Compound & Case & Method & Remark & Result \\
\hline
amorphous Ga-Zn oxide (Ga:Zn = 2:1) & 12 non-hydroxyl O atoms (those within 4 Å of the defect) at interstitial H (charge +1; as a hydroxyl; nearest metals Ga at 2.4 Å, Ga at 2.4 Å, Ga at 2.6 Å, Ga at 2.9 Å and Ga at 2.9 Å) & r²SCAN & not checked against measurements; a learned potential made the glass; includes a lasting rearrangement of the glass; without the cell's charged background, about 0.2 eV higher per unit of positive charge & mean O 1s binding energy shift in the initial-state approximation, relative to the same atoms without the defect -0.12 eV \\
SiH3 adsorbed on Si-terminated NiSi2(111) precovered with 8.7 Cl per nm² & 1.15 nm² cell & rev-vdW-DF2 & this method missed its lab check on clean surfaces; the surface itself rearranges; the layer rearranges into a higher form than its reference, and a lower one may exist; an adsorbed state may be short-lived & formation energy (reference species: SiH$_4$(g), H$_2$(g)) 0.54 eV; E$_{ads}$ − E$_{ads}$(clean surface), positive if weaker 1.19 eV \\
Cd substituting for Zn at the 180° domain wall on (21$\bar{3}$0) in wurtzite ZnO & an IDB* with a kink every 2½ cells, whose step moves those kinks, charge 0, one defect per 89 Å² of wall & r²SCAN+rVV10 & not checked against measurements & domain-wall step barrier through the defect, easier direction 0.414 eV; activation energy for the domain wall to step through the defect (harder direction) 0.416 eV; overall activation energy for the domain wall to cross the defect, easier direction 0.569 eV; overall DW propagation barrier across the defect site (harder direction) 0.605 eV; clean-wall barrier for an equal wall area 0.491 eV \\
surface reaction CH$_3$CHO_ads → CH$_3$CO_ads + H_ads on RuAl(110), Al/Ru termination & - & harmonic transition-state theory on r²SCAN+rVV10//rev-vdW-DF2 & the same calculation in rev-vdW-DF2 missed its lab check on barriers; the slab's lower magnetic state isn't used & log10(k$_f$/s⁻¹) at 200 °C 13.0; log10(k$_f$/s⁻¹) at 300 °C 13.1; log10(k$_f$/s⁻¹) at 400 °C 13.0; log10 k$_b$ (s⁻¹ per site, unit coverages) at 300 °C 6.3; log10 of the reactive sticking coefficient at 300 °C 0.0 \\